Computed values

| crystal | system | functional | remark | mean bond length of O bound to 2 cations (at the polarization's negative face) [Å] | mean Bader charge of O bound to 2 cations (at the polarization's negative face) [e] | mean bond length of O bound to 3 cations (at the polarization's negative face) [Å] | mean Bader charge of O bound to 3 cations (at the polarization's negative face) [e] | mean bond length of O bound to 4 cations (at the polarization's negative face) [Å] | mean Bader charge of O bound to 4 cations (at the polarization's negative face) [e] |
|---|---|---|---|---|---|---|---|---|---|
| substrate-free HfO2 film with a thickness of 5 cation layers, cut parallel to the (111) plane of the polar Pca21 crystal | polar axis c, in-plane lattice relaxed, with areas as cut, with 1 × (OH⁻ added on the positive face and H⁺ added on the negative face) per 45 Å² cell | r2SCAN+rVV10 | not checked against measurements | 1.98 | -1.27 | 2.13 | -1.33 | 2.16 | -1.33 |